Lu₂Zr₂O₇ (C2/m); PBE0; static dielectric constant: 10.4
cubic scandium oxide (Ia-3); r²SCAN0; static dielectric constant: 13.6; vs measured: static permittivity 14 (bixbyite)